Simulation summary

We ran PET-OMat-S (machine-learned potential) on ZnNiLaSi in R3m, No. 160 (remark: without LO-TO splitting) and found that its top optical phonon is 318 cm⁻¹.
We ran DFT-HSE06 on Mn2N in P6_3/mmc, No. 194 (at p = 2 GPa) (remark: without LO-TO splitting) and found that its top optical phonon is 640 cm⁻¹.
We ran DFT-PBEsol on Mg2Zn2S3Te in Cmmm (on the lattice of Mg2Cd2S3Te) (remark: without LO-TO splitting) and found that its top optical phonon is 257 cm⁻¹.
When GaBiAg2Se4 in I-4, No. 82 (in the Ag2InGaSe4 lattice) is calculated with DFT-r2SCAN (remark: without LO-TO splitting), the top optical phonon is 251 cm⁻¹.